DFT results

Lu3Zr (Pm-3m) by DFT-PBEsol (remark: doubtful) → ⟨vF⟩ 2.730 10⁵ m/s
LaTi2Zn (P4/mmm, no. 123) by MS-PBEl → ⟨vF⟩ 2.782 10⁵ m/s
CuGaNi2 (P4/mmm, no. 123) by HSE12s (remark: doubtful) → ⟨vF⟩ 5.896 10⁵ m/s
AlGa3 (Pm-3m, no. 221) by DFT-r2SCAN (remark: doubtful) → ⟨vF⟩ 12.32 10⁵ m/s
Al2CuW (P4/mmm, no. 123) by DFT-HSE06 (remark: doubtful) → ⟨vF⟩ 8.024 10⁵ m/s
ScMgAu2 (P4/mmm) by AM05 (remark: doubtful) → ⟨vF⟩ 6.423 10⁵ m/s
AgGa2W (P4/mmm, no. 123) by vdW-DF3-opt1 (remark: doubtful) → ⟨vF⟩ 6.144 10⁵ m/s
CdCuZn2 (P4/mmm) by HLE17 (remark: doubtful) → ⟨vF⟩ 12.13 10⁵ m/s
AlIn2 (P4/mmm, no. 123) by SCAN (remark: doubtful) → ⟨vF⟩ 9.814 10⁵ m/s
AuZn (P-6m2) by DFT-HSE06 (remark: doubtful) → ⟨vF⟩ 11.37 10⁵ m/s
BaSbAs (P3m1) by DFT-HSE06 (remark: doubtful) → ⟨vF⟩ 6.016 10⁵ m/s
MoNb2Zn (P4/mmm, no. 123), under uniaxial strain of -2.25% in the [110] direction, other dimensions fixed by DFT-HSE06 (remark: doubtful) → ⟨vF⟩ 5.329 10⁵ m/s
Pt3Rh (Pm-3m, no. 221) by vdW-DF (remark: doubtful) → ⟨vF⟩ 2.780 10⁵ m/s
GeMo (Pm-3m, no. 221) by DFT-r2SCAN (remark: doubtful) → ⟨vF⟩ 4.115 10⁵ m/s
NiAs-type titanium monosulfide, -2.4% (10-10) biaxial strain, out-of-plane dimension fixed by DFT-PBEsol → ⟨vF⟩ 2.918 10⁵ m/s, strain energy Es 20.83 meV/atom, mean in-plane stress σ∥ (positive = tensile) -10.40 GPa
CdAg (I41/amd) by WC (remark: doubtful) → ⟨vF⟩ 12.81 10⁵ m/s
MgGa2 (P6/mmm) by DFT-PBEsol (remark: doubtful) → ⟨vF⟩ 12.04 10⁵ m/s
NiAs-type scandium monotelluride, under uniaxial strain of +3% in the [11-20] direction, other dimensions fixed by DFT-PBEsol (remark: doubtful) → ⟨vF⟩ 2.952 10⁵ m/s
CdCu3 (Pm-3m, no. 221) by DFT-HSE06 (remark: doubtful) → ⟨vF⟩ 12.48 10⁵ m/s
C2CoLu (Amm2, no. 38), strained +2.25% in shear between [001] and [010] by DFT-r2SCAN (remark: doubtful) → ⟨vF⟩ 2.525 10⁵ m/s
Co2MoW (Cmmm, no. 65) by DFT-HSE06 (remark: doubtful) → ⟨vF⟩ 6.304 10⁵ m/s
L12 AgPt3 (Pm-3m, no. 221), +0.8% isotropic strain within the (001) plane by DFT-PBEsol → ⟨vF⟩ 4.290 10⁵ m/s, strain energy Es 1.184 meV/atom, mean in-plane stress σ∥ (positive = tensile) 1.554 GPa
Ga2MgSc (P4/mmm, no. 123) by HISS (remark: doubtful) → ⟨vF⟩ 10.19 10⁵ m/s
InAl2 (I4/mmm) by r2SCAN+SOC (remark: doubtful) → ⟨vF⟩ 12.08 10⁵ m/s
In2PbSn (I-4m2, no. 119), uniaxial strain ε = +1% along [010] by r2SCAN+rVV10 (remark: doubtful) → ⟨vF⟩ 10.13 10⁵ m/s
PdAu3 (I4/mmm) by DFT-PBEsol (remark: doubtful) → ⟨vF⟩ 9.626 10⁵ m/s
platinum monoboride (P4/nmm, no. 129) by DFT-r2SCAN (remark: doubtful: the k-mesh, or the interpolation on it, may be too coarse) → ⟨vF⟩ 4.729 10⁵ m/s
NiRhY (P-6m2, no. 187) by DFT-r2SCAN → ⟨vF⟩ 1.559 10⁵ m/s, Hill-averaged shear modulus GH 43.74 GPa, polycrystalline Young's modulus (Hill) 117.3 GPa, elastic constant C11 228.1 GPa, elastic constant C12 144.0 GPa, elastic constant C13 74.79 GPa
CdSe2Sn (P4/mmm, no. 123) by DFT-r2SCAN (remark: doubtful) → ⟨vF⟩ 7.397 10⁵ m/s
hexagonal close-packed barium, hexagonal close-packed starting structure by DFT (LDA) (remark: doubtful) → ⟨vF⟩ 2.804 10⁵ m/s
vulcanite CuTe (Pmmn) by LAK → ⟨vF⟩ 7.890 10⁵ m/s
CaInZn2 (P4/mmm, no. 123) by GAM (remark: doubtful) → ⟨vF⟩ 7.916 10⁵ m/s